| compound | case | method | result |
|---|---|---|---|
| hafnia (HfO$_2$) | knocked-on oxygen atom, monoclinic baddeleyite structure, axes a < b < c, β = 99°, bonded to 4 Hf, 192-atom cell at 0 K, kicked about 3° off the line of one of its bonds, away from that neighbour, 43° from pointing at a bonded neighbour, 129° from the c axis, on a line that passes 0.9 Å from the O atom 3.7 Å ahead | r²SCAN molecular dynamics | farthest excursion of the struck atom (after a recoil of 32.6 eV) 5.24 Å; farthest excursion of the struck atom (after a recoil of 35.7 eV) 5.45 Å |
| MoS2 | recoiling Mo atom, 2H polytype, bonded to 6 S, 150-atom cell at 0 K, at r2SCAN+rVV10's lattice, kicked about 3° off [0001], 48° from pointing at a bonded neighbour, on a line that passes 0.2 Å from the S atom 4.7 Å ahead | r²SCAN molecular dynamics | farthest excursion of the struck atom (after a recoil of 6.91 eV) 0.88 Å; farthest excursion of the struck atom (after a recoil of 11.9 eV) 1.39 Å; farthest excursion of the struck atom (after a recoil of 14.3 eV) 1.94 Å; farthest excursion of the struck atom (after a recoil of 15.7 eV) 2.91 Å; farthest excursion of the struck atom (after a recoil of 17.2 eV) 3.02 Å |